{"formula": "Al2LaLuO6", "sg": "P-3m1", "case": "under 9 GPa", "xc": "PBEsol", "volume [Å^3/atom]": 11.8}
{"formula": "Ir3O8Ti", "sg": "P2/m", "case": "+3% strain applied along the [001] axis", "xc": "LDA", "volume [Å^3/atom]": 10.4}
{"formula": "ordered Hg0.8Zn0.2Se", "sg": "R3m", "case": "-1% strain applied along the [0001] axis", "xc": "PBE", "volume [Å^3/atom]": 29.4}
{"formula": "ClCuFH", "sg": "R3m", "case": "+2% isotropic strain within the (0001) plane", "xc": "PBE+D3(BJ)", "volume [Å^3/atom]": 18.0}